First-principles data

Q: What does PET-OMat-S (machine-learned potential) give for FePt3Ni2 (P2/m, #10) ((001) in-plane biaxial strain of -1.6%)?
A: The energy difference ΔE with respect to the unstrained lattice is 9.728 meV atom⁻¹ and the average in-plane stress (tensile positive) is -7.506 GPa.

Task: estimate the PET-OMAD-S (machine-learned potential) result for MgCd7Se3Te5 (Cm, #8) (+1% [010] uniaxial strain, lateral dimensions fixed).
Answer: energy difference ΔE with respect to the unstrained lattice 0.605 meV atom⁻¹ and uniaxial stress (tension positive) 0.605 GPa

Task: estimate the DFT (PBE) result for zinc-blende SiC ((111) in-plane biaxial strain of +2%, no out-of-plane cell relaxation).
Answer: energy difference ΔE with respect to the unstrained lattice 14.24 meV atom⁻¹ and average in-plane stress (tensile positive) 10.68 GPa

Task: estimate the r2SCAN meta-GGA result for a sheet of TiBr2 (+1.2% uniaxial strain along a shortest lattice vector).
Answer: energy difference ΔE with respect to the unstrained lattice 0.899 meV atom⁻¹ and σ2D (uniaxial, tensile positive) 0.803 N/m

Task: estimate the SevenNet-0 (machine-learned potential) result for HfNb2TiO8 (Pm, #6) ([100] axis strained uniaxially by +1.2%).
Answer: energy difference ΔE with respect to the unstrained lattice 0.574 meV atom⁻¹ and uniaxial stress (tension positive) 1.321 GPa

Q: What does DFT (PBE) give for Zn3S2Se (C222, #21) (+2.4% [010] uniaxial strain, lateral dimensions fixed)?
A: The energy difference ΔE with respect to the unstrained lattice is 2.941 meV atom⁻¹ and the uniaxial stress (tension positive) is 2.671 GPa.

Q: What does CHGNet 0.3.0 (machine-learned potential) give for Fe3Ni2 (C2/m, #12) ((100) in-plane biaxial strain of -2.4%) (remark: doubtful: this method may have relaxed the cell to another structure than the given one)?
A: The energy difference ΔE with respect to the unstrained lattice is 6.568 meV atom⁻¹ and the average in-plane stress (tensile positive) is -3.101 GPa.

Q: What does MACE-MPA-0 (machine-learned potential) give for FeB (Pnma) (-1% uniaxial strain along [001])?
A: The energy difference ΔE with respect to the unstrained lattice is 0.922 meV atom⁻¹ and the uniaxial stress (tension positive) is -3.808 GPa.

Q: What does PET-OMAD-S (machine-learned potential) give for TaSiAs (P4/nmm) (+1% biaxial strain in the (001) plane)?
A: The energy difference ΔE with respect to the unstrained lattice is 2.838 meV atom⁻¹ and the average in-plane stress (tensile positive) is 2.802 GPa.

Q: What does PET-OMat-S (machine-learned potential) give for NaNbO3 (R3m, #160) ((11-20) in-plane biaxial strain of +1.2%)?
A: The energy difference ΔE with respect to the unstrained lattice is 2.277 meV atom⁻¹ and the average in-plane stress (tensile positive) is 2.270 GPa.

Task: estimate the DFT (PBEsol) result for Ti2TaNbSi2Ge2 (Pmm2, #25) ((010) in-plane biaxial strain of -1%) (remark: doubtful: it includes the strain energy of another functional's geometry).
Answer: energy difference ΔE with respect to the unstrained lattice 0.665 meV atom⁻¹

Task: estimate the DFT (PBE) result for Ti2CGe MAX phase (P6_3/mmc, #194) ([0001] axis strained uniaxially by -0.75%) (remark: doubtful: it includes the strain energy of another functional's geometry).
Answer: energy difference ΔE with respect to the unstrained lattice 2.107 meV atom⁻¹

Task: estimate the PET-OMAD-S (machine-learned potential) result for Pd2GeSi (Pmc21) (+1.5% biaxial strain in the (001) plane).
Answer: energy difference ΔE with respect to the unstrained lattice 3.693 meV atom⁻¹ and average in-plane stress (tensile positive) 2.543 GPa

Q: What does r2SCAN meta-GGA give for MgCo2O4 (Pmmn, #59) ((100) in-plane biaxial strain of -1.2%)?
A: The energy difference ΔE with respect to the unstrained lattice is 3.349 meV atom⁻¹ and the average in-plane stress (tensile positive) is -4.795 GPa.

Q: What does r2SCAN meta-GGA give for Ti2NbGe6 (C222, #21) ((010) in-plane biaxial strain of -2%) (remark: doubtful)?
A: The energy difference ΔE with respect to the unstrained lattice is 14.69 meV atom⁻¹.

Q: What does AM05 give for cubic Cu3N (-3.6% [001] uniaxial strain, lateral dimensions fixed)?
A: The energy difference ΔE with respect to the unstrained lattice is 17.22 meV atom⁻¹ and the uniaxial stress (tension positive) is -12.13 GPa.